NiGa₄ in I4/mmm
functional: r²SCAN
incompressibility: 85 GPa

Zr₃Pt₂N₂ in P6₃/mmc
functional: r²SCAN
incompressibility: 197 GPa

LiZn2AlS4 in Pc
functional: r2SCAN+rVV10
incompressibility: 65 GPa

SrIn2O4 in Pnma
functional: r²SCAN
incompressibility: 147 GPa